mBJ predicts that CoGa2SSe3 (P1) (remark: not the ground state) has a net magnetization of 0.43 μ_B/atom.
HSE12s gives Gd3Ga5O12 (Ia-3d) a net magnetization of 1.05 μ_B/atom.
DFT-HSE06 predicts that tetramanganese nitride (Pm-3m, #221) (remark: doubtful) has a net magnetization of 0.08 μ_B/atom. Experiment gives it a saturation moment per atom of 0.234 μB (4.2 K, ferromagnetic component, neutron diffraction).
DFT-HSE06 gives Mn2Fe2Co3 (Cm, #8) a net magnetization of 2.64 μ_B/atom.
DFT-HSE06 gives Cs2NaVI6 (P-3m1, #164) a net magnetization of 0.20 μ_B/atom.
WC gives SrMnBi2 (I-4m2, #119) (at a pressure of 1.5 GPa) a net magnetization of 0.00 μ_B/atom.
DFT-HSE06 gives Mn2B3 (Cmcm) (spins ferromagnetic) a net magnetization of 1.02 μ_B/atom.
PBEsol+U gives rubidium manganese trichloride (P4/mbm, #127) (spin-parallel state) a net magnetization of 1.00 μ_B/atom.
PBEsol+SOC predicts that CsRb3Gd4Se8 (R-3m) has a net magnetization of 1.74 μ_B/atom.
HSE03 gives Sc3Cu4 (I4/mmm, #139) a net magnetization of 0.14 μ_B/atom.
DFT-PBEsol gives alpha-Sr2CrO4 (spiral order, spins rotating in 120° steps) a net magnetization of 0.00 μ_B/atom.
DFT-r2SCAN predicts that ordered Ba1.5Sr0.5NiPO6 (P-4m2, #115) has a net magnetization of 0.30 μ_B/atom.
DFT-PBEsol gives RuIrCo (Pmm2) a net magnetization of 0.24 μ_B/atom.
DFT-HSE06 gives RuCoNiCu2Al5 (Amm2, #38) (uniaxial strain ∥ [001]: -3.6%) a net magnetization of 0.07 μ_B/atom.
DFT-HSE06 gives Ti3Ru (Fm-3m, #225) (remark: doubtful) a net magnetization of 0.80 μ_B/atom.
TM predicts that Nb2Co8NiGa (P3m1) has a net magnetization of 0.59 μ_B/atom.
rVV10 predicts that MoTaSeTe3 (P3m1, #156) has a net magnetization of 0.05 μ_B/atom.
vdW-DF2 predicts that ZnCoSe2 (P-4m2) has a net magnetization of 0.00 μ_B/atom.
DFT-r2SCAN predicts that Fe14CoNi (I4/mmm) (+2% biaxial strain in the (001) plane) has a net magnetization of 2.46 μ_B/atom.
DFT-PBEsol gives Co2Cu3Al4 (Pmmm) a net magnetization of 0.29 μ_B/atom.
DFT-PBEsol predicts that Y2MnZn4Ga3 (P-4m2, #115) has a net magnetization of 0.36 μ_B/atom.
DFT-r2SCAN predicts that CaMnSb2 (P4/nmm, #129) has a net magnetization of 0.00 μ_B/atom.
DFT-HSE06 predicts that Mn3Sn (P63/mmc) (at 4 GPa) has a net magnetization of 2.60 μ_B/atom.
DFT-r2SCAN gives UAu2Sn (R-3m, #166) a net magnetization of 0.00 μ_B/atom.
BEEF-vdW gives vanadium ditelluride (P63mc, #186) (ε_biax = +2.25% in the (0001) plane) a net magnetization of 0.41 μ_B/atom.
TASK predicts that CaInVF6 (P312, #149) (uniaxial strain ∥ [0001]: +1%) has a net magnetization of 0.22 μ_B/atom.
TASK gives EuFCl (P4/nmm, #129) (uniaxial strain ∥ [001]: +1%) a net magnetization of 2.33 μ_B/atom.
PBEsol+SOC gives Co2Pd2Si (Cmmm, #65) a net magnetization of 0.56 μ_B/atom.
rev-vdW-DF2 predicts that La2Mn3ZnSi4 (P-4m2) (spins ferromagnetic) has a net magnetization of 0.65 μ_B/atom.
LDA+U predicts that Lu3Co2Zn (P4/mmm, #123) (constrained to the Y3Co2Zn lattice) has a net magnetization of 0.00 μ_B/atom.
DFT-r2SCAN gives MnFeCo2Pd6 (P21/m, #11) a net magnetization of 1.34 μ_B/atom.
SCAN+rVV10 predicts that NiPt2 (Cmmm, #65) has a net magnetization of 0.52 μ_B/atom.